Simulation summary

At the GGA-PBEsol level, a wolframite-type NiWO₄(001) slab (7.4 Å thick) shows an ionization potential of 6.26 eV.
At the GGA-PBEsol level, an ordered Sc₀.₂₅In₀.₂₅Al₀.₅N(110) slab (space group Imma, no. 74) (4.3 Å thick) shows an ionization potential of 4.32 eV.
According to GGA-PBEsol, the (10-10) surface of wurtzite CuCl (space group P63mc) (13.3 Å film) has an ionization potential of 5.40 eV.
At the PBE+D3 level, a sheet of Zn2PI (space group R3m) (1 layer) (remark: doubtful) shows an ionization potential of 4.47 eV.
According to PBE0, the (11-20) surface of Ga4AlSb5 (space group R3m) (8.7 Å film) has an ionization potential of 5.24 eV.
According to HSE06@PBE, a ZnAs(001) slab (space group Pbca, no. 61) (7.6 Å thick) has an ionization potential of 5.14 eV.
At the LDA level, a NaBiTe₂(11-20) slab (space group R3m, no. 160) (5.2 Å thick) shows an ionization potential of 5.49 eV.
According to GGA-PBE, a rutile-type ZnF₂(110) slab (10.0 Å thick) has an ionization potential of 7.99 eV.
At the GGA-PBE level, an AuCu₃OS(11-20) slab (space group R3m, no. 160) (9.8 Å thick) shows an ionization potential of 5.19 eV.
According to r²SCAN, an ordered Mg₀.₈Zn₀.₂O(100) slab (space group C2/m, no. 12) (17.2 Å thick) has an ionization potential of 4.44 eV.
At the GGA-PBEsol level, the (100) surface of TiSiO4 (space group Pmn21) (8.4 Å film) shows an ionization potential of 6.22 eV.
According to GGA-PBEsol, an ordered Sn₀.₅Ge₀.₅(100) slab (space group Pmm2, no. 25) (11.0 Å film with H-terminated surfaces) has an ionization potential of 4.33 eV.